NaAgBi2S4 [C2/m] / DFT-r2SCAN / mean atomic volume 23.0 Å^3/atom